DFT results

tetragonal LiIn2SbTe2 (I-4m2) (biaxially strained by -0.75% in the (110) plane) was studied in DFT-PBEsol (remark: without LO-TO splitting), where its highest zone-center phonon equals 343 cm⁻¹.
cubic AlAsO4 (F-43m) was studied in r²SCAN+D3(BJ)-ATM, where its static dielectric constant equals 3.9.
Within M08-SO, tetragonal GaAl5P6 (P-4m2) (under 3 GPa pressure) is found to have a computed band gap of 4.03 eV.
NaCuS (P63/mmc) was studied in vdW-DF-cx, where its hole mass (harmonic mean over directions) equals 0.249 m_e.